First-principles data

At the HSE06 on r2SCAN geometries level, an H atom (neighbours Ga at 1.53 Å (which has 3 O); nearest O at 2.56 and 2.62 Å) at interstitial H (charge -1; as H on metal; nearest metals Ga at 1.5 Å, Ga at 2.8 Å, Zn at 3.0 Å, Ga at 3.1 Å and Zn at 3.7 Å) in low-density amorphous structure of InGaZnO₄ at 5.24 grams per cubic centimetre (remark: such values missed their lab check, which had only other elements; a learned potential made the glass; usually not the lowest form at this charge) shows a C_Q (e²qQ/h) of ²H of 0.078 MHz and a η_Q of 0.02.